First-principles data

crystal	symmetry	case	method	remark	result	experiment
vanadyl molybdate	P4/n, tetragonal	-	HISS	-	magnetization M 0.14 μ_B/atom	-
NaICl2	C2/c	-1% biaxial strain in the (001) plane	MACE-MPA-0 (machine-learned potential)	-	E_strain 0.290 meV/atom; mean in-plane normal stress in the tension-positive convention -0.127 GPa	-
Cr2Ir	Fd-3m	-	HSE06	-	mean atomic volume 12.0 Å^3/atom	-
K2ThSnS4	P2/m, monoclinic	-	r2SCAN+D3(BJ)-ATM	-	me* 0.93 m_e	-
LaTi2PdIr	I4mm, tetragonal	-	MS-B86bl	-	electronic DOS in a window of about ±0.2 eV centered on the Fermi energy 0.772 states/eV per atom	-
TiV5	P2/m, monoclinic	-	r2SCAN	-	a-axis lattice constant 4.363 Å; lattice parameter b 3.023 Å; unit cell dimension c 6.681 Å; ρ 6.031 g/cm^3; average nearest-neighbor distance 2.531 Å; average distance from Ti to its 14 nearest neighbors 2.828 Å	-
In4Ga2P3As3	P3m1, trigonal	-	LDA	-	computed band gap Eg 0.00 eV	-
LaTlS2	R3m, rhombohedral	-	PBEsol	-	Debye temperature derived from elastic moduli 186.6 K	-
wakefieldite (yttrium vanadate)	-	-	r2SCAN	-	computed minimum direct band gap 3.300 eV	band gap = 3.7 eV (phosphor host, Eu activated)
indium(III) phosphide	-	+0.8% [110] uniaxial strain	r2SCAN	-	E_strain 0.471 meV/atom; axial stress under uniaxial loading (tensile positive) 0.730 GPa	-
cubic stannic oxide	Pa-3, cubic	+1% [111] uniaxial strain	DD-RSH-CAM	-	computed minimum direct band gap 3.753 eV	unstrained SnO2 (P42/mnm): band gap = 3.5 eV (approximate)
Zr4InB2Se	P-6m2, hexagonal	-	vdW-DF3-opt1	-	electronic DOS in a window of about ±0.2 eV centered on the Fermi energy 0.501 states/eV per atom	-
La6ZnGaIn4	I4/mmm, tetragonal	-	SevenNet-l3i5 (machine-learned potential)	-	enthalpy of formation -0.51 eV per atom	-
In3GaP2Sb2	C2	-	MN15	-	computed band gap Eg 1.74 eV	-
Pb4HgS5	R-3m, rhombohedral	-	LDA	doubtful: it includes the strain energy of another functional's geometry	enthalpy of formation -0.52 eV per atom	-
YAuNi	Imma, orthorhombic	-	LDA	doubtful: it includes the strain energy of another functional's geometry	enthalpy of formation -0.54 eV per atom	-
Be3SO2	Cmc21	-	r2SCAN	doubtful	hole conductivity effective mass (directional harmonic mean) 1.620 m_e	-
hexagonal zinc(II) sulfide	-	-	HSE06	-	computed minimum direct band gap 3.307 eV	band gap = 3.91 eV (2H, 2 K, gap at Gamma)
Cu3Ga	Pm-3m, cubic	-	PET-MAD-S 1.6 (machine-learned potential)	without LO-TO splitting	maximum zone-center phonon frequency (no LO-TO splitting) 226 cm-1	-
rhombohedral Bi2Te3	R-3m	at 6 GPa	M06-2X	-	computed band gap Eg 2.77 eV	Bi2Te3 (R-3m) at ambient pressure: band gap = 0.15 eV (300 K)
Hf2ZrTiN4	P3m1	-	PBEsol	-	computed band gap Eg 0.00 eV	-
Hg3ZnSe4	I-42m, tetragonal	-	HSE06	-	mean atomic volume 27.7 Å^3/atom	-
SnTeSe	Pmn2_1, orthorhombic	-	r2SCAN	-	mean atomic volume 31.9 Å^3/atom	-
AgCu2PS4	Pmn2_1, orthorhombic	+2.4% [010] uniaxial strain	PBEsol	without LO-TO splitting	maximum zone-center phonon frequency (no LO-TO splitting) 489 cm-1	-